DFT results

## Cs2LiAlCl6 (Fm-3m), at 1 GPa
HSE06 results
calculated direct band gap: 5.449 eV

## Rh2CdPb3 (Fmmm)
PET-MAD-S 1.6 (machine-learned potential) results
remark: without LO-TO splitting
highest phonon wavenumber at q = 0 (without LO–TO splitting): 168 cm-1

## Sr3CaSe8 (P2)
PET-MAD-S 1.6+D3(BJ) (machine-learned potential) results
V/N: 27.9 Å³ per atom

## TiNbNi (Fmmm)
PBEsol results
bulk modulus B: 182 GPa

## Ti2VAlN2 (Imm2)
PBEsol results
calculated VBM–CBM gap: 0.00 eV

## Hf4InGaN2 (P-6m2)
r2SCAN-L results
calculated VBM–CBM gap: 0.00 eV

## Pt3Rh (Pm-3m), using the Mn3Rh cell parameters
rSCAN results
electronic DOS in a window of about ±0.2 eV centered on the Fermi energy: 1.112 states/eV per atom
Fermi-surface average of vF: 5.430 10⁵ m/s

## Al2RuPd (Fm-3m)
PBEsol results
V/N: 13.4 Å³ per atom